Compound  Symmetry  Case  Functional  Remark  Result
GaP  F$\bar{4}$3m  substitutional Mg on the Ga sublattice at an anti-phase boundary on (110), after lateral translation from the ideal structure, q = -1, ΔE = E(defect at fault) − E(defect in bulk)  HSE06 on r²SCAN geometries (VASP)  not checked against measurements; the reference site may not be converged  segregation energy at a site with 3 phosphorus and 1 gallium neighbours, 0.9 Å from the fault centre 0.629 eV; site energy ΔE for 4-fold P coordination, 2.9 Å from the central plane of the planar defect -0.147 eV
GaAs  F$\bar{4}$3m  Na in an interstitial site at the intrinsic (111) stacking fault, q = +1, with respect to the lowest-energy bulk site on the polar fault's low-energy side  r²SCAN (VASP)  not checked against measurements; uncertain by about 0.005 eV from the potential step across the fault  E$_{site}$ (1.6 Å from the fault midplane toward the cation face, neighbors: 3 Ga + 3 As) -0.443 eV; E$_{site}$ (4.5 Å from the fault midplane toward the cation face, neighbors: 4 Ga + 6 As) -0.014 eV; defect site energy at a distance of 4.5 Å from the central plane of the fault in the anion-face direction (coordination: 4 As) 0.154 eV; site energy at 5.3 Å from the fault center toward the cation face, next to 4 As 0.158 eV; defect site energy at a distance of 11.1 Å from the central plane of the fault in the anion-face direction (coordination: 4 As) 0.166 eV
SiC  P6$_{3}$mc  He interstitial at the (6,2) double Shockley stacking fault on the (0001) plane, 4H, Zhdanov sequence running toward the Si face, q = 0, with respect to the defect's lowest-energy site in the bulk  PBEsol on rescaled r²SCAN geometries (VASP)  not checked against measurements  defect site energy at a distance of 0.3 Å from the central plane of the fault in the anion-face direction (coordination: 4 Si) 0.530 eV
Si  Fd$\bar{3}$m  substitutional In solute on the Si site at a coherent (111) twin boundary, -1 charge state, referenced to the corresponding site in the bulk  r²SCAN (VASP)  not checked against measurements  E$_{seg}$ (hexagonal stacking, 1.2 Å from the fault midplane) -0.071 eV; relative energy of the site with local cubic stacking at a distance of 2.0 Å from the middle of the fault -0.032 eV; relative energy of the site with local cubic stacking at a distance of 4.3 Å from the middle of the fault 0.002 eV; relative energy of the site with local cubic stacking at a distance of 5.1 Å from the middle of the fault 0.005 eV; relative energy of the site with local cubic stacking at a distance of 7.5 Å from the middle of the fault -0.001 eV